DFT results

Formula  Symmetry  Method  Cell volume per atom [Å³ per atom]
BaCaTi2O6  P-6m2  PBE  14.1